Computed values

LDA on PBEsol geometries predicts that antisite disorder in Ni2Al3 [P-3m1] (long-range order parameter 0.75, where 1 is ordered and 0 random) has a density of states at the Fermi level of 0.34 states/(eV atom) and an energy above the perfect crystal of 0.159 eV/atom.